Computed values

crystal, space group, system, theory, result
trigonal AsPdZr, P31m, "neutral native arsenic interstitial, supercell size: 27 atoms, reference: pure elements", DFT-r2SCAN, formation energy 2.95 eV
tetragonal Nb2Rh3Zn, P4/mmm, "neutral missing niobium atom, supercell size: 24 atoms, reference: pure elements", DFT-r2SCAN, formation energy 2.02 eV
thortveitite-type O7V2Zn2, -, -, HSEsol, calculated widest gap near the Fermi level 3.400 eV; calculated gap between filled and empty levels 3.400 eV
SrSn2Se3, P-3m1, "(10-10) surface, 11.1 Å film", WC, electron affinity 4.29 eV
theta-Al2O3, C2/m, "P substituting for Al (6-fold site), 1 in 12", DFT-r2SCAN, lattice constant a 11.98 Å; lattice constant b 2.938 Å; lattice constant c 5.641 Å; mean distance from the doped site to its 6 nearest neighbours 2.111 Å; change in volume per atom 3.507 %
trigonal IrPTi, P31m, "substitutional sulfur impurity at the phosphorus site (9-fold site), substituted fraction x = 1/9", WC, calculated gap between filled and empty levels 0.000 eV
tetragonal Na4Se4Sn(001) surface, P-421c, 14.5-Å-thick slab, HSE12, electron affinity 3.63 eV
L12 Pt3Ag, Pm-3m, "(311) surface, 4.8 Å film", SOGGA, density of states within about 0.2 eV of the Fermi level 1.077 states/eV per atom
monoclinic Ba3In2P4, C2/c, "substitutional cadmium impurity at the indium site, substituted fraction x = 1/8", r2SCAN+rVV10, substitution energy 1.09 eV
orthorhombic Ba2O6SnTi, Amm2, "neutral native barium interstitial, supercell size: 30 atoms, reference: pure elements", PET-OMat-S (machine-learned potential), formation energy 8.40 eV
cubic F6MgTl2Zn, Fm-3m, "substitutional copper impurity at the zinc site, substituted fraction x = 1/4", DFT-r2SCAN, lattice constant a 8.196 Å; mean distance from the doped site to its 6 nearest neighbours 2.062 Å; change in volume per atom -0.137 %
tetragonal Ba4F4Ir3RhSb4, I-42m, -, DFT-PBEsol, density of states within about 0.4 eV of the Fermi level 0.450 states/eV per atom; energy of mixing from BaRhSbF and BaIrSbF in the P4/nmm structure -0.577 meV/atom